First-principles data

When a surface O atom (bonded to 2 Al, and to Ga of the adsorbate; accepting an H bond from O; 0.1 Å above the adsorbate-free surface's top heavy atom) beside the adsorbed product of the step O-H* + Ga2Cl6 → O-Ga2Cl5* + HCl on α-Al₂O₃ (0001) (hydroxylated, bridging OH: 15.3 nm⁻²) (surface concentration Γ = 0.73 nm⁻²) is calculated with r²SCAN+rVV10 (remark: the product may have lower forms), the shortest bond length O-Al is 1.79 Å, the longest bond length O-Al is 1.97 Å, the bond length O-Ga (to the adsorbate) is 1.81 Å and the hydrogen-bond length from H to its acceptor (accepted from O) is 2.28 Å.